Calculated properties

ThTe<sub>2</sub>I<sub>2</sub> (C2/m, #12), (110) surface plane, I termination above Te by r2SCAN+rVV10 → I surface-atom displacement along the outward normal, referenced to the slab center 0.09 Å
Sr<sub>2</sub>GeO<sub>4</sub> (P2<sub>1</sub>/c, #14), (010) surface plane, half a plane of Sr termination above O, from the bulk band edges by HSE06 → electron affinity (EA) -0.02 eV
Y<sub>3</sub>Zn<sub>4</sub>Ga<sub>4</sub> (Immm, #71), (100) surface plane, Y<sub>3</sub>Zn<sub>4</sub>Ga<sub>4</sub> termination above Y<sub>3</sub>Zn<sub>4</sub>Ga<sub>4</sub> by r²SCAN → Y surface-atom displacement along the outward normal, referenced to the slab center -0.05 Å, Zn surface-atom displacement along the outward normal, referenced to the slab center 0.03 Å
C15b LaMgNi<sub>4</sub>, (110) surface plane, 2 Ni termination above LaMgNi<sub>2</sub> by r²SCAN → E<sub>vac</sub> − E<sub>F</sub> 3.93 eV
Sr5Co2N4 (P4/ncc), (100) surface, ending in half a plane of Sr over SrN by r²SCAN → E<sub>surf</sub> 0.65 J/m2
Y2WO6 (P212121), O vacancy, site 4a at 0.08 0.84 0.03 by r2SCAN with HSE06 band edges (remark: further charges may be stable) → E<sub>ZPL</sub> (hole capture, initial charge +1) 3.96 eV, structural relaxation energy after a defect of charge +1 captures a hole 1.37 eV, avg. phonon energy (h⁺ capture at q = +1) 56 meV, lower bound on the HR factor for hole capture at charge +1 24.7, crossing-point barrier for nonradiative multiphonon hole capture by the center in charge state +1 1.22 eV, peak emission energy E<sub>em</sub> for hole capture at charge +1 (if radiative) 2.59 eV
U2Co2Al (P4/mbm), (201) surface, ending in Co over U by r²SCAN → directionally averaged tensile surface stress 0.5 N/m
α-CuInSe<sub>2</sub>, Te at infinite dilution by r²SCAN (remark: it replaces Se) → solution energy at the solubility limit 0.13 eV, volume change of the host lattice 10.4 Å³ per solute atom
wurtzite-derived Mg<sub>2</sub>SbN<sub>3</sub>, point defect Si<sub>Sb</sub> by r2SCAN with HSE06 band edges → no. of unpaired electrons for defect charge +2 1, no. of unpaired electrons for defect charge +1 0.00, no. of unpaired electrons for defect charge 0 1, no. of unpaired electrons for defect charge -1 0.00
Zr3TiO8 (I-42m), Eu on Zr's site, site 2a at 0 0 0 by r2SCAN with HSE06 band edges → E<sub>ZPL</sub> (hole capture, initial charge -2) 3.66 eV, structural relaxation energy after a defect of charge -2 captures a hole 0.48 eV, avg. phonon energy (h⁺ capture at q = -2) 70 meV, lower bound on the HR factor for hole capture at charge -2 6.9, crossing-point barrier for nonradiative multiphonon hole capture by the center in charge state -2 5.22 eV, peak emission energy E<sub>em</sub> for hole capture at charge -2 (if radiative) 3.17 eV
RbNdW<sub>2</sub>O<sub>8</sub> (C2/c, #15), (001) surface plane, O termination above O and O by r²SCAN → O surface-atom displacement along the outward normal, referenced to the slab center 0.04 Å
La<sub>4</sub>B<sub>2</sub>CI<sub>5</sub> (C2/m, #12), (20-1) surface plane, I termination above 2 La (out of La<sub>2</sub>I) and I by r2SCAN+rVV10 → E<sub>vac</sub> − E<sub>F</sub> 2.58 eV
LiTaO3 (R3c), Cu migration by the interstitial mechanism, rhombohedral, charge +2, unpaired electrons: 1 by HSE06 → 2D migration barrier in the (0 0 1) plane 1.09 eV
SrGa<sub>2</sub>O<sub>4</sub> (P2<sub>1</sub>, #4), point defect Eu<sub>Sr</sub>, Wyckoff position 2a (0.2, 0, 0.04) by r2SCAN with HSE06 band edges → no. of unpaired electrons for defect charge +1 6, no. of unpaired electrons for defect charge 0 7
ZrS3 (Cmcm), P on S's site, site 8g at 0.2 0.91 0.25 by r2SCAN+rVV10 with HSE06 band edges → free-to-bound emission linewidth at 300 K (hole capture in charge state -1) 0.27 eV
RbNaO (P4/nmm, #129), (100) surface plane, half a plane of RbNaO termination above RbNaO, from the bulk band edges by HSE06 → electron affinity (EA) -0.88 eV
ScHf<sub>2</sub>NiIr<sub>2</sub>Al<sub>3</sub> (Amm2, #38), (010) surface plane, Al termination above Ir by r²SCAN → E<sub>vac</sub> − E<sub>F</sub> 4.59 eV
C<sub>22</sub>H<sub>14</sub> (P2<sub>1</sub>, #4) by r2SCAN+rVV10 with HSE06 band edges → p-type pinning level above the valence band edge -0.75 eV
Ca2InN (Cmcm), (021) surface, ending in half a plane of Ca over N by r²SCAN → E<sub>surf</sub> 0.79 J/m2
WAl<sub>12</sub> (Im-3, #204), (110) surface plane, 2 Al termination above 2 Al and Al by r²SCAN → E<sub>vac</sub> − E<sub>F</sub> 4.04 eV
AgCd<sub>2</sub>AlS<sub>4</sub> (I-42m, #121), (001) surface plane, half a plane of Cd termination above 2 S by r²SCAN → E<sub>surf</sub> 0.58 J/m2
Sr<sub>4</sub>BiI<sub>5</sub> (C2/m, #12), point defect Bi<sub>i</sub> by r2SCAN+rVV10 with HSE06 band edges (remark: further charges may be stable) → E<sub>ZPL</sub> (hole capture, initial charge 0) 1.15 eV, structural relaxation energy after a defect of charge 0 captures a hole 0.36 eV, avg. phonon energy (h⁺ capture at q = 0) 12 meV, crossing-point barrier for nonradiative multiphonon hole capture by the center in charge state 0 0.43 eV, peak emission energy E<sub>em</sub> for hole capture at charge 0 (if radiative) 0.79 eV, free-to-bound emission linewidth at 300 K (hole capture in charge state 0) 0.33 eV
2H-WS2 (P63/mmc), vacancy of W next to interstitial H by HSE06 → total spin moment for q = 0 1 μB, total spin moment for q = -2 1 μB
CsMnAs (P4/nmm, #129) by r2SCAN+rVV10 → E<sub>f</sub> -0.68 eV atom⁻¹
Zn<sub>2</sub>SnSiP<sub>4</sub> (I-4, #82), (110) surface plane, P termination above ZnSi, from the bulk band edges by r²SCAN → electron affinity (EA) 4.19 eV
anatase TiO<sub>2</sub>, point defect C<sub>i</sub> by DD-RSH-CAM (remark: further charges may be stable) → (3+/4+) defect level above the top of the valence band 3.59 eV, (3+/4+) defect level below the bottom of the conduction band 1.06 eV, (2+/3+) defect level above the top of the valence band 4.23 eV, (2+/3+) defect level below the bottom of the conduction band 0.43 eV, (0/2+) defect level above the top of the valence band 4.46 eV, (0/2+) defect level below the bottom of the conduction band 0.19 eV
monoclinic ZrO2 (P21/c), Mg on Zr's site next to Nb on Zr's site by HSE06 (remark: the host may rearrange around Mg_Zr–Nb_Zr(+1)) → total spin moment for q = +1 0 μB
Ca<sub>3</sub>SbBO<sub>3</sub> (P6<sub>3</sub>/mmc, #194), point defect V<sub>Ca</sub>, 4f site at (1/3, 2/3, 0.61) by r2SCAN with HSE06 band edges (remark: further charges may be stable) → (2−/−) defect level above the top of the valence band 1.12 eV, (2−/−) defect level below the bottom of the conduction band 1.77 eV
Ba<sub>2</sub>SiSe<sub>4</sub> (P2<sub>1</sub>/m, #11), point defect Si<sub>Se</sub>, 2e site at (0.59, 0.25, 0.36), most favorable growth conditions for the defect by r2SCAN+rVV10 with HSE06 band edges → defect formation energy E^f for a mid-gap Fermi level 2.92 eV
NdCuW<sub>2</sub>O<sub>8</sub> (P-1, #2), (-111) surface plane, O termination above O and O, from the bulk band edges by r²SCAN (remark: 4f levels left out) → electron affinity (EA) 3.88 eV
hexagonal delafossite CuScO<sub>2</sub>, point defect V<sub>O</sub> by DD-RSH-CAM (remark: further charges may be stable) → (+/2+) defect level above the top of the valence band 0.94 eV, (+/2+) defect level below the bottom of the conduction band 3.74 eV, (0/+) defect level above the top of the valence band 1.66 eV, (0/+) defect level below the bottom of the conduction band 3.02 eV
Ba<sub>2</sub>YAlSe<sub>5</sub> (P-1, #2), point defect Ba<sub>Y</sub> by HSE06 → (−/+) defect level above the top of the valence band 0.64 eV, (−/+) defect level below the bottom of the conduction band 1.89 eV